DFT results

A Si atom (in SiH2; bonded to 2 H, and to Cl and Si of the surface) of reacted SiH2 (turned into ClH2Si (with Cl from the slab, on Si)) on Si(100)-(2×1) with two Cl atoms per dimer, one at each end (coverage 0.85 × 10¹⁴ cm⁻²) was studied in r2SCAN+rVV10 (remark: other products may be lower), where its bond length Si-H equals 1.48 Å, its bond length Si-Cl (to the surface) equals 2.05 Å, its bond length Si-Si (to the surface) equals 2.37 Å and its height above the adsorbate-free surface's top heavy atom equals 0.3 Å. A Si atom (in ClH2Si; bonded to 2 H and Cl, and to N of the surface) of reacted SiH2Cl2 (split into ClH2Si (on N) and Cl (on Si)) on clean (10-10) surface of β-Si3N4 (coverage 0.76 × 10¹⁴ cm⁻²) was studied in r2SCAN+rVV10 (remark: other products may be lower), where its bond length Si-H equals 1.47 Å, its bond length Si-Cl equals 2.07 Å, its bond length Si-N (to the surface) equals 1.74 Å and its height above the adsorbate-free surface's top heavy atom equals 1.7 Å. A Si atom (in C8H21N2Si; bonded to H and 2 N, and to O of the surface) of reacted SiH2(NHtBu)2 (split into C8H21N2Si (on Cu and O) and OH (with O from the slab, with no bond to the surface)) on bare Cu2O(111) surface (coverage 0.81 × 10¹⁴ cm⁻²) was studied in r2SCAN+rVV10 (remark: another termination may be more stable; the surface is metastable, as it has a lower form; includes a rearrangement of the slab; other products may be lower), where its bond length Si-H equals 1.47 Å, its shortest bond length Si-N equals 1.70 Å, its longest bond length Si-N equals 1.81 Å, its bond length Si-O (to the surface) equals 1.63 Å and its height above the adsorbate-free surface's top heavy atom equals 2.4 Å.